{"compound": "germanium(0 0 1) surface", "space_group": "P4₃2₁2", "system": "H-terminated 7.1 Å slab", "method": "HSE06@PBE", "calculated lowest direct band-gap energy E_dir [eV]": 2.082}
{"compound": "WSTe", "space_group": "P3m1", "system": "arsenic dopant on a tellurium site (site 1 of 4), 1 in every 12 substituted", "method": "PET-OMAD-S (machine-learned potential)", "remark": "doubtful: it includes the strain energy of another functional's geometry", "ΔE_sub [eV]": -0.15}